DFT results

1. Ge_2Si≡Ge• defect near the interface of SiO2 on unstrained Si0.25Ge0.75(001), 0.5 Å into the Si0.25Ge0.75 from interface 2, total charge +1, reaction: Ge-H + H on an anion → bare Ge + H2: r²SCAN (remark: one path at one site in one model; the same calculation in HSE06 missed its lab check) E(initial) − E(neutral DB) − E(H2, gas) − E(hole at Si0.25Ge0.75 VBM) 0.54 eV, transition-state energy relative to an isolated neutral dangling bond, gas-phase H2 and a hole at the valence-band maximum of Si0.25Ge0.75 1.05 eV, energy of the final configuration relative to an isolated uncharged dangling bond, H2 in vacuum and a hole at the valence-band maximum of Si0.25Ge0.75 0.72 eV